{"formula": "perovskite yttrium scandate", "xc": "r2SCAN", "mean Bader charge (Y) [e]": 2.22, "mean Bader charge (Sc) [e]": 2.08, "mean Bader charge (O) [e]": -1.43}
{"formula": "Y2Au5Al3", "sg": "Cmc21", "xc": "r2SCAN", "mean Bader charge (Y) [e]": 1.76, "mean Bader charge (Au) [e]": -1.67, "mean Bader charge (Al) [e]": 1.60}
{"formula": "CsZnMoF₆", "sg": "Imma, #74", "xc": "r²SCAN+U", "mean Bader charge (Cs) [e]": 0.95, "mean Bader charge (Zn) [e]": 1.53, "mean Bader charge (Mo) [e]": 2.17, "mean Bader charge (F) [e]": -0.78}
{"formula": "Sr₃Mn₂PuO₉", "sg": "P3̄m1, #164", "xc": "r²SCAN+U", "mean Bader charge (Sr) [e]": 1.63, "mean Bader charge (Mn) [e]": 1.99, "mean Bader charge (Pu) [e]": 2.42, "mean Bader charge (O) [e]": -1.25}
{"formula": "CaNi2Ga2", "sg": "P4/nmm", "xc": "r2SCAN", "mean Bader charge (Ca) [e]": 1.41, "mean Bader charge (Ni) [e]": -0.62, "mean Bader charge (Ga) [e]": -0.08}
{"formula": "Ti₆AuZn", "sg": "Pm3̄, #200", "xc": "r2SCAN", "mean Bader charge (Ti) [e]": 0.70, "mean Bader charge (Au) [e]": -2.53, "mean Bader charge (Zn) [e]": -1.67}
{"formula": "La4N2S3", "sg": "C2/m", "xc": "r²SCAN+rVV10", "mean Bader charge (La) [e]": 1.88, "mean Bader charge (N) [e]": -1.70, "mean Bader charge (S) [e]": -1.37}
{"formula": "VFe", "sg": "Pm-3m", "xc": "r2SCAN", "mean Bader charge (V) [e]": 0.80, "mean Bader charge (Fe) [e]": -0.80}
{"formula": "YCu3", "sg": "Pmmn", "xc": "r2SCAN", "mean Bader charge (Y) [e]": 1.69, "mean Bader charge (Cu) [e]": -0.56}
{"formula": "TiMnCoSi", "sg": "F4̄3m, #216", "xc": "r2SCAN", "mean Bader charge (Ti) [e]": 1.32, "mean Bader charge (Mn) [e]": -0.28, "mean Bader charge (Co) [e]": -0.76, "mean Bader charge (Si) [e]": -0.28}
{"formula": "Ca₅LaGa₆", "sg": "Cmmm, #65", "xc": "r2SCAN", "mean Bader charge (Ca) [e]": 1.31, "mean Bader charge (La) [e]": 1.22, "mean Bader charge (Ga) [e]": -1.29}
{"formula": "Mg₉ZnIn₂", "sg": "P4/mmm, #123", "xc": "r2SCAN", "mean Bader charge (Mg) [e]": 1.02, "mean Bader charge (Zn) [e]": -2.58, "mean Bader charge (In) [e]": -3.30}